Au [Fm-3m], free-standing 0.47 nm diameter [111] nanowire, 7 atoms per repeat by r2SCAN → mean change in bond length on relaxing from the ideal cut -3.5 %, largest distance between nuclei across the wire 3.2 Å
Ti2AlC [P63/mmc], interstitial Cu atom (Cu_i) by optB86b-vdW on r2SCAN geometries (remark: not checked against measurements) → solution energy (against bulk Cu) 0.30 eV